First-principles data

La4RhAg2In (R-3m) was studied in GAM, where its DOS near EF (about ±0.2 eV) equals 0.864 states/eV per atom.